Calculated properties

1. one monolayer of SnSiTe2 in the SnS structure type, oriented with Si,Te above and Sn,Te below, energy minimum from a 3 × 1 cell search, on the polar lattice, sym. P1: r2SCAN+rVV10 (remark: not checked against measurements; only roughly relaxed, and may have returned to the polar or another known form) energy relative to the polar form -23.00 meV per 4-atom cell, magnitude of the electrostatic potential step across it 0.44 V, thickness between its outer atomic planes 4.93 Å